| formula | symmetry | case | functional | remark | result |
|---|---|---|---|---|---|
| ruthenium monoaluminide | Pm-3m, No. 221 | uniaxial tension along [111] superimposed on a constant hydrostatic pressure of 4 GPa, other stress components relaxed, stress and strain relative to the hydrostatic state | PBEsol | not checked against measurements; in r2SCAN an instability sets in before the peak | ideal tensile strength (first peak of the true stress) 26.3 GPa; engineering tensile strain at the peak stress 17.5 % |
| Br⁻ formation from gas-phase AuBr by electron attachment with loss of atomic Au | - | - | ωB97M-V//ωB97X-D3(BJ) | not checked against measurements | thermochemical threshold energy at 0 K -0.68 eV |